r²SCAN+rVV10 predicts that Pb (111) bonded to YF3 (010) (remark: this method failed a lab check: a work of adhesion's change between two substrates) has a work of separation of 0.270 J/m^2, an adhesion work (no more than twice the surface energy of the metal) of 0.273 J/m^2 and a Young–Dupré contact angle of 114 degrees.